Simulation summary

- VFeSb (F-43m, #216): PET-OMAD-S (machine-learned potential) incompressibility 159 GPa
- La2Bi (I4/mmm, #139): PET-OMAD-S (machine-learned potential) incompressibility 46 GPa
- SiGe (Pmma), -1% biaxial strain in the (001) plane: GGA-PBEsol incompressibility 86 GPa
- Y4P3S (Pm-3m, #221): DFT-LDA incompressibility 102 GPa
- NbRuRhAl (P4mm, #99): GGA-PBEsol incompressibility 229 GPa
- CsCl-type YMg: PET-OMAD-S (machine-learned potential) incompressibility 41 GPa [expt.: bulk modulus = 42 GPa (Voigt average from measured stiffnesses)]
- CuZnP (F-43m, #216): PET-OMat-S (machine-learned potential) incompressibility 89 GPa
- ordered CsI0.25Cl0.75 (Im-3m, #229): GGA-PBE incompressibility 18 GPa
- omega-phase titanium, under 12 GPa pressure: GGA-PBEsol incompressibility 160 GPa [expt.: Ti (ω, P6/mmm) at ambient pressure: bulk modulus = 138 GPa]
- Li2CuGe (F-43m, #216): DFT-LDA incompressibility 74 GPa
- BaAlGeH (P3m1, #156), ε_biax = +1% in the (0001) plane: GGA-PBEsol incompressibility 47 GPa
- GaAlSb2 (I-42d): GGA-PBEsol incompressibility 53 GPa